compound, symmetry, case, functional, result, experiment
Ti₅In₂Bi (100), I4/mmm, film 8.4 angstroms in thickness, HISS, density of states N(E) averaged over approximately E_F ± 0.2 eV 0.523 states/eV per atom, -
Ir (0001), R-3m, film 13.3 angstroms in thickness, r²SCAN, WF 5.48 eV, Ir (Fm-3m): work function 5.3 eV (clean surface in vacuum)
Li₄Sr₄AsP₃, Pm, -, PET-OMAD-S (machine-learned potential), V/N 21.3 Å^3/atom, -
Hf4ZrSe6Te4, P3m1, "As substituting for Te (site 2 of 4), 1 in 12", r²SCAN, density of states N(E) averaged over approximately E_F ± 0.4 eV 0.178 states/eV per atom, -